Calculated properties

Q: What does DFT-LDA give for a neutral S interstitial in 1T-TiS2 (P-3m1) (under +1% of biaxial strain in the (0001) plane, 27-atom cell, Ti-rich)?
A: The formation energy is 3.79 eV.

Task: estimate the TPSS result for a neutral Sr-site vacancy in cubic strontium titanate (40-atom cell, from the pure elements) (remark: doubtful: it includes the strain energy of another functional's geometry).
Answer: formation energy 8.77 eV

Q: What does WC give for a neutral Ge vacancy in β-Ge3N4 (P63/m) (28-atom cell, N-rich) (remark: doubtful: it includes the strain energy of another functional's geometry)?
A: The formation energy is 9.09 eV.

Q: What does DFT (PBEsol) give for a neutral Al-site vacancy (site 3 of 3) in Al₅LiO₈ (Pmna) (28-atom cell, from the pure elements)?
A: The formation energy is 12.37 eV.

Q: What does r2SCAN meta-GGA give for a neutral N-site vacancy (next to 6 Zr) in Zr₂Hf₂CN₃ (R-3m) (32-atom cell, from the pure elements) (remark: doubtful)?
A: The formation energy is 3.70 eV.

Q: What does MACE-MPA-0 (machine-learned potential) give for a neutral C-site vacancy (next to 3 Si and 1 Ta) in NbTaSi₂C₄ (P3m1) (32-atom cell, from the pure elements)?
A: The formation energy is 1.43 eV.

Q: What does MACE-MPA-0 (machine-learned potential) give for a neutral In-site vacancy (site 1 of 2) in AlGaIn₂As₄ (R3m) (32-atom cell, from the pure elements)?
A: The formation energy is 2.06 eV.

Task: estimate the DFT (PBEsol) result for a neutral Al antisite on the Sc site (site 1 of 2) in AlScN₂ (C2/m) (24-atom cell, from the pure elements).
Answer: formation energy 1.36 eV

Task: estimate the DFT (PBE) result for a neutral O vacancy (site 2 of 2) in Sc2InGaO6 (R3) (40-atom cell, from the pure elements).
Answer: formation energy 4.27 eV

Q: What does DFT (PBEsol) give for a neutral Ga antisite on the Al site (site 1 of 2) in Al₂GaIn₃N₆ (P3m1) (36-atom cell, from the pure elements)?
A: The formation energy is 1.62 eV.

Task: estimate the MACE-MPA-0 (machine-learned potential) result for a neutral W vacancy in NbWTe4 (P-6m2) (24-atom cell, from the pure elements) (remark: doubtful: it includes the strain energy of another functional's geometry).
Answer: formation energy 1.24 eV

Task: estimate the r2SCAN+D3(BJ) result for a neutral native O interstitial in thortveitite-type yttrium disilicate (33-atom cell, from the pure elements) (remark: doubtful: it includes the strain energy of another functional's geometry).
Answer: formation energy 1.31 eV

Q: What does DFT (PBEsol) give for a neutral Si-on-Ge antisite in GeSi2N4 (P21/m) (28-atom cell, from the pure elements)?
A: The formation energy is -2.37 eV.

Q: What does PET-OMat-S (machine-learned potential) give for a neutral Mo antisite on the Se site (site 4 of 4) in Mo₃WSe₈ (Pmm2) (24-atom cell, from the pure elements) (remark: doubtful: it includes the strain energy of another functional's geometry)?
A: The formation energy is 4.77 eV.

Task: estimate the DFT (PBE) result for a neutral O vacancy (site 2 of 2) in SnO2 (Cmmm) (under -2.4% of biaxial strain in the (110) plane, 24-atom cell, O-rich).
Answer: formation energy 3.93 eV

Task: estimate the DFT-LDA result for a neutral Ru-site vacancy in PtRuGeSi (P2₁) (32-atom cell, from the pure elements) (remark: doubtful: it includes the strain energy of another functional's geometry).
Answer: formation energy 1.20 eV

Task: estimate the MACE-MPA-0+D3(BJ) (machine-learned potential) result for a neutral Bi-site vacancy (site 2 of 2) in ZrBi₂PbO₆ (R3) (30-atom cell, from the pure elements).
Answer: formation energy 2.85 eV

Task: estimate the optB86b-vdW result for a neutral O-site vacancy in alpha-tin monoxide (under +0.5% of biaxial strain in the (001) plane, 32-atom cell, O-rich) (remark: doubtful: it includes the strain energy of another functional's geometry).
Answer: formation energy 4.20 eV

Task: estimate the SevenNet-0+D3(BJ) (machine-learned potential) result for a neutral Zn-on-Mg antisite in MgZnO2 (P3m1) (36-atom cell, from the pure elements).
Answer: formation energy 2.53 eV

Q: What does DFT (PBE) give for a neutral In-site vacancy in luzonite-type GaIn₃As₄ (P-43m) (32-atom cell, from the pure elements) (remark: doubtful: it includes the strain energy of another functional's geometry)?
A: The formation energy is 2.06 eV.

Q: What does PBE+D3(BJ) give for a neutral Br-site vacancy in CuSr₂O₂Br₂ (I4/mmm) (35-atom cell, from the pure elements)?
A: The formation energy is 2.53 eV.

Q: What does r2SCAN meta-GGA give for a neutral Mg antisite on the I site in CdI2-type magnesium iodide (P-3m1) (27-atom cell, I-rich) (remark: doubtful: it includes the strain energy of another functional's geometry)?
A: The formation energy is 8.65 eV.

Q: What does DFT (PBE) give for a neutral Si-site vacancy in Zr₃HfSi₄S₄ (I4mm) (24-atom cell, from the pure elements) (remark: doubtful: it includes the strain energy of another functional's geometry)?
A: The formation energy is 2.10 eV.

Task: estimate the PBE+D4 result for a neutral Te-site vacancy (next to 2 Hg and 2 Zn) in Zn₂Hg₂CdTe₅ (Cm) (30-atom cell, from the pure elements) (remark: doubtful: it includes the strain energy of another functional's geometry).
Answer: formation energy 1.28 eV